First-principles data

[GGA-PBEsol] trigonal ordered Sn0.5Ge0.5(11-20) slab [P3m1], 4.3 Å film with H-terminated surfaces: surface energy referenced to the bulk and molecular H2 = 0.328 J/m²
[GGA-PBE] hexagonal ordered Si0.5Ge0.5(11-20) slab [P-6m2], 9.8 Å film with H-terminated surfaces (remark: doubtful: it includes the strain energy of another functional's geometry): surface energy referenced to the bulk and molecular H2 = 0.249 J/m²
[revPBE] SnSi3 [Fmm2], (010) surface, 4.8 Å film, hydrogen-capped (remark: doubtful: it includes the strain energy of another functional's geometry): surface energy referenced to the bulk and molecular H2 = 0.342 J/m²
[PET-OMat-S (machine-learned potential)] diamond-cubic Ge [Fd-3m], (111) surface, 10.0 Å film, hydrogen-capped: surface energy referenced to the bulk and molecular H2 = 0.223 J/m²
[RPBE] rhombohedral ordered Sn0.5Ge0.25Si0.25(11-20) slab [R3m], 6.4 Å film with H-terminated surfaces (remark: doubtful: it includes the strain energy of another functional's geometry): surface energy referenced to the bulk and molecular H2 = 0.333 J/m²
[vdW-DF] 3C-silicon carbide(110) slab [F-43m], 4.6 Å film with H-terminated surfaces (remark: doubtful: it includes the strain energy of another functional's geometry): surface energy referenced to the bulk and molecular H2 = -0.056 J/m²
[DFT-LDA] orthorhombic SnSi2Ge3(010) slab [Imm2], 12.0 Å film with H-terminated surfaces: surface energy referenced to the bulk and molecular H2 = 0.201 J/m²
[GGA-PBEsol] monoclinic SnGeSi4(010) slab [Cm], 8.0 Å film with H-terminated surfaces: surface energy referenced to the bulk and molecular H2 = 0.224 J/m²
[PET-OMat-S (machine-learned potential)] Si [Ia-3], (001) surface, 6.7 Å film, hydrogen-capped: surface energy referenced to the bulk and molecular H2 = 0.009 J/m²
[GGA-PBE] orthorhombic ordered Si0.5Sn0.5(001) slab [Pmma], 6.1 Å film with H-terminated surfaces: surface energy referenced to the bulk and molecular H2 = 0.826 J/m²
[GGA-PBEsol] orthorhombic GeSi5(100) slab [Imm2], 7.7 Å film with H-terminated surfaces: surface energy referenced to the bulk and molecular H2 = 0.209 J/m²
[PBE+D3(BJ)] rhombohedral ordered Sn0.25Si0.25Ge0.5(11-20) slab [R3m], 8.2 Å film with H-terminated surfaces (remark: doubtful: it includes the strain energy of another functional's geometry): surface energy referenced to the bulk and molecular H2 = 0.386 J/m²
[PET-MAD-S 1.6 (machine-learned potential)] Ge5Si [Imm2], (010) surface, 18.2 Å film, hydrogen-capped: surface energy referenced to the bulk and molecular H2 = 0.440 J/m²
[GGA-PBEsol] zinc-blende tin carbide(110) slab, 10.7 Å film with H-terminated surfaces: surface energy referenced to the bulk and molecular H2 = -0.220 J/m²
[PET-OMat-S (machine-learned potential)] hexagonal diamond (carbon), (0001) slab, 6.2 Å film with H-terminated surfaces: surface energy referenced to the bulk and molecular H2 = -1.136 J/m²
[SCAN] SiGeC2 [P-4m2], (100) surface, 7.9 Å film, hydrogen-capped (remark: doubtful: it includes the strain energy of another functional's geometry): surface energy referenced to the bulk and molecular H2 = -0.232 J/m²
[GGA-PBE] tetragonal SnSi2(101) slab [I4_1/amd], 12.0 Å film with H-terminated surfaces (remark: doubtful: it includes the strain energy of another functional's geometry): surface energy referenced to the bulk and molecular H2 = 0.175 J/m²
[PET-OMat-S (machine-learned potential)] monoclinic GeSi2(001) slab [C2/c], 12.9 Å film with H-terminated surfaces: surface energy referenced to the bulk and molecular H2 = 0.105 J/m²
[PET-OMat-S (machine-learned potential)] alpha-tin(110) slab [Fd-3m], 11.8 Å film with H-terminated surfaces: surface energy referenced to the bulk and molecular H2 = 0.413 J/m²
[GGA-PBE] orthorhombic ordered Ge0.25Si0.75(100) slab [Pmn2_1], 11.6 Å film with H-terminated surfaces (remark: doubtful: it includes the strain energy of another functional's geometry): surface energy referenced to the bulk and molecular H2 = 0.173 J/m²
[GGA-PBE] hexagonal ordered Ge0.75Si0.25(10-10) slab [P6_3mc], 13.7 Å film with H-terminated surfaces (remark: doubtful: it includes the strain energy of another functional's geometry): surface energy referenced to the bulk and molecular H2 = 0.277 J/m²
[PET-OMAD-S (machine-learned potential)] trigonal ordered Sn0.75Si0.25(11-20) slab [P3m1], 8.8 Å film with H-terminated surfaces: surface energy referenced to the bulk and molecular H2 = 0.346 J/m²
[GGA-PBE] trigonal Sn3Ge2Si(11-20) slab [P3m1], 8.6 Å film with H-terminated surfaces: surface energy referenced to the bulk and molecular H2 = 0.243 J/m²